First-principles data

formula, space group, method, remark, result, experimental value
TaPt, P4/mmm, r2SCAN+rVV10, -, cell volume per atom 16 A^3/atom, -
KLi6I7, Cmc21, r2SCAN+rVV10, -, ΔHf -1.4 eV atom⁻¹, -
3R-Lu2CCl2, -, "r2SCAN+D4 with independent particles and r2SCAN+D4's gap, where absorption reaches 1 per μm", "by direct transitions alone, 0.14 eV above the indirect gap", photon energy at α = 1 × 10⁴ cm⁻¹ 1.35 eV, -
orthorhombic CdInBr3, "Pnma, #62", DFT-HSE06, -, calculated energy gap 1.8 eV, -
tetragonal Na3NbO4 (sodium orthoniobate), "I-42m, #121", DFT-r2SCAN, -, ρ_calc 2.96 g cm⁻³; ΔE vs. competing phases 69 meV per atom; cohesive energy of the solid 5.00 eV atom⁻¹, Na3NbO4 (cubic): density = 3.83 g/cm³
rhombohedral BaSrO2, "R-3m, #166", DFT-r2SCAN, -, ΔHf -2.8 eV atom⁻¹, -
orthorhombic ZrTa2Tc2Os, "Cmmm, #65", DFT-PBEsol, -, ρph(300 K) along the most conductive axis 4.23 μΩ-cm; resistivity anisotropy ρ_max/ρ_min 1.41; electron-phonon resistivity at 77 K in the Ziman approximation 0.61 μΩ-cm; phonon-limited temperature coefficient of resistivity α (300 K) 0.373 % per K; Drude relaxation time at 300 K 37.8 fs; PBEsol plasma energy 5.23 eV, -
orthorhombic LaNi2H4, "Cmmm, #65", DFT-r2SCAN, -, ρ_calc 5.81 g cm⁻³; ΔE vs. competing phases 113 meV per atom; cohesive energy of the solid 3.59 eV atom⁻¹; DOS at EF 0.25 per eV per atom, -
orthorhombic GaPO4 (gallium phosphate), "Pnma, #62", "r2SCAN, of the electrons alone, at long wavelengths", -, refractive index (RI) 1.730; birefringence δ 0.035, "GaPO4 (quartz type, P3121): refractive index = 1.603 (at 589 nm)"
monoclinic PbSn2P3, "C2/m, #12", r2SCAN+rVV10, -, ρ_calc 5.61 g cm⁻³; ΔE vs. competing phases 44 meV per atom; cohesive energy of the solid 3.46 eV atom⁻¹; DOS at EF 0.03 per eV per atom, -
tetragonal Sc2PtAuSb2, "P-4m2, #115", "phonons alone in r2SCAN, at 300 K", -, electron MFP at 300 K from r²SCAN 1.8 nm, -
monoclinic La3GeI5, "P2_1/m, #11", HSE06+D3, -, calculated energy gap 0.5 eV, -